DFT results

crystal & symmetry & system & method & remark & result \\
\hline
α-cristobalite SiO$_{2}$(101) with 4.9 Q3 silanols (single Si-OH) per nm² & - & reaction O-SiHCl2* + NH3 → O-SiHCl(NH2)* + HCl (co-reactant's ligand exchange; following O-H* + SiHCl3 → O-SiHCl2* + HCl; the grafted Si is bonded to one O of the surface), cell cross-section 1.63 nm² parallel to the surface & transition-state theory on ωB97M-V//r2SCAN+rVV10 with a CCSD(T) cluster correction & r2SCAN+rVV10 missed its lab check on barriers; the products lie above the transition state & log₁₀ of the first-order rate constant for reaction from the adsorbed state, in s⁻¹, at 300 °C 7.8; log₁₀ of the first-order rate constant for reaction from the adsorbed state, in s⁻¹, at 400 °C 8.4 \\
amorphous Ga-Zn-O with Ga:Zn = 2:1 & - & Ga atom (bonded to 5 O; 2.75 Å from the defect) at interstitial H (charge +1; as a hydroxyl; nearest metals Ga at 2.4 Å, Zn at 2.5 Å, Zn at 2.5 Å, Ga at 2.7 Å and Ga at 2.8 Å) & HSE06 on r2SCAN geometries & such values missed their lab check; a learned potential made the glass & NQCC C_Q for Ga-71 -15.7 MHz \\
an isolated pair of neutral Cs and W atoms & - & lowest electronic state found, relative to the separate atoms & scalar-relativistic CCSD(T) & not checked against measurements; lacks spin-orbit coupling, which matters here & E$_{int}$ at R = 1.2 Å 142.1 eV; E$_{int}$ at R = 1.3 Å 95.76 eV; E$_{int}$ at R = 1.4 Å 64.23 eV; E$_{int}$ at R = 1.5 Å 43.16 eV; E$_{int}$ at R = 1.6 Å 29.06 eV; E$_{int}$ at R = 1.8 Å 12.84 eV \\
O-deficient, N-doped tetragonal Hf$_{0.5}$Zr$_{0.5}$O$_{2}$ (P42/nmc) with 9.38% N on anion sites and 4.69% compensating vacancies on O sites & - & fully relaxed Hf$_{16}$Zr$_{16}$O$_{55}$N$_{6}$ supercell, one special quasi-random structure & r2SCAN+rVV10 & - & Hf effective coordination number 6.7; mean bond length around Hf 2.148 angstrom; Zr effective coordination number 6.8; mean bond length around Zr 2.163 angstrom; N effective coordination number 3.9; mean bond length around N 2.169 angstrom \\
Si(100)-(2×1) with NH$_{2}$-Si-Si-H dimers, all oriented the same way along the row & - & reaction N-H* + MoO2Cl2 → N-MoO2Cl* + HCl (first ligand exchange), cell cross-section 1.18 nm² parallel to the surface & HSE06-D3(BJ)//r2SCAN+rVV10 & not checked against measurements & energy of adsorption before reaction, with negative values for bound states -1.36 eV; energy of the separated products relative to the separated reactants -0.22 eV; pre-desorption reaction energy, from separated reactants to adsorbed products -1.16 eV; energy required to desorb the gaseous product 0.94 eV \\
bixbyite indium oxide & - & Si-O pair (Si$_{In}$–O$_{i}$), most stable geometry for each charge state & HSE & not checked against measurements & ΔE$_{f}$ (q = +1, E$_{F}$ = E$_{VBM}$) at a hydrostatic volume change ΔV/V$_{0}$ = -1.5% -63 meV; ΔE$_{f}$ (q = +1, E$_{F}$ = E$_{VBM}$) at a hydrostatic volume change ΔV/V$_{0}$ = +1.5% 52 meV; formation energy relative to the unstrained crystal at -2% biaxial strain in the (001) plane, most stable orientation, defect charge +1, Fermi energy at the valence band edge -136 meV; formation energy relative to the unstrained crystal at +2% biaxial strain in the (001) plane, most stable orientation, defect charge +1, Fermi energy at the valence band edge 43 meV; change in defect formation energy at -1% strain under uniaxial stress along [110] for charge state +1, most favorable orientation, Fermi level at the VBM -57 meV; change in defect formation energy at +1% strain under uniaxial stress along [110] for charge state +1, most favorable orientation, Fermi level at the VBM -40 meV \\
bare Ru(0001) & - & reaction C5H14NSi* + H2 → SiMe3(NMe2) + H* at a full inhibitor layer of (dimethylamino)trimethylsilane (bound by SiMe3(NMe2) → SiC5H14N* + ½ H2; 1.9 per nm²), 1.57 nm² cell & r2SCAN+rVV10 & this method missed its lab check on layers' densities and losses; a barrierless path may exist & transition-state energy referenced to the reactants at infinite separation -0.13 eV; largest local barrier along the path, from an on-path minimum 1.01 eV \\
bare AlN(10-10) & - & N atom (in C6H18HfN3; bonded to 2 C and Hf) of the adsorbed product of the step Hf(NMe2)4 → Hf(NMe2)3* + NMe2*, coverage 1.08 per nm² & HSE06 ΔSCF on r2SCAN+rVV10 geometries & its lab check passed, but had no case like this; the product may have lower forms & N 1s core-electron binding energy (CEBE) from the adsorbate-free substrate's vacuum level on a scale anchored to one measured line 402.98 eV; ΔBE(N 1s) vs. the substrate peak 1.86 eV \\
amorphous HfO2 with 6.7 OH per nm² & - & pivalic acid adsorbed, 1.19 nm² cell, gas at 10 Pa & transition-state theory on ωB97M-V//r2SCAN+rVV10 & not checked against measurements; one patch of a glass that a learned potential made & log₁₀ of the equilibrium fractional surface coverage of the undissociated molecule at 250 °C, reactions excluded -0.1 \\
the aqueous cleavage of the Si-N bond of Si(OH)3-NHSiH3 (a cluster model of silicon nitride) by H2PO4⁻ & - & 3 further explicit waters, etchant at 1 mol/L, associative path & ωB97M-V/SMD//B3LYP-D4 & this method missed its lab check; the change with temperature is unreliable; ωB97M-V's Si-N barriers are far below those from measured etch rates & maximum Gibbs energy rise from the reactants or any minimum to a later transition state at 80 °C 72.0 kJ/mol; base-10 logarithm of the per-bond Eyring rate in s⁻¹ at 80 °C and an etchant concentration of 1 mol L⁻¹ 2.2; maximum Gibbs energy rise from the reactants or any minimum to a later transition state at 160 °C 88.4 kJ/mol; base-10 logarithm of the per-bond Eyring rate in s⁻¹ at 160 °C and an etchant concentration of 1 mol L⁻¹ 2.3 \\
RhAl & Pm-3m & free-standing 1.46 nm diameter [100] nanowire, 38 atoms per repeat, as Al19Rh19, 300 K, current along the wire & RPBE on rescaled r2SCAN geometries & not checked against measurements & G$_{ball}$ (ΔE$_{F}$ = -0.2 eV) 14.0 G₀; G$_{ball}$ (ΔE$_{F}$ = -0.1 eV) 11.5 G₀; G$_{ball}$ (ΔE$_{F}$ = +0.1 eV) 10.9 G₀; G$_{ball}$ (ΔE$_{F}$ = +0.2 eV) 10.6 G₀ \\
HfO$_{2}$ in the tetragonal P42/nmc structure with Sr replacing 6.25% of the cations, charge-balanced by vacancies on 3.12% of the O sites & - & lattice-matched to the polar phase's (001) plane under 0% biaxial strain, own minimum-energy orientation, cation disorder from a single Hf$_{30}$Sr$_{2}$O$_{62}$ SQS & r2SCAN+rVV10 & the tetragonal cell is distorted, and is tetragonal only on average & mean Z* of Sr 2.60 e; mean Z* of Hf 5.18 e; mean Z* of O -2.59 e \\